First-principles data

Ga3AlCa2B4O14 (space group R3)
functional: r2SCAN
energy of mixing from CaAl2B2O7 and CaGa2B2O7 in the R-3c structure: -0.381 meV/atom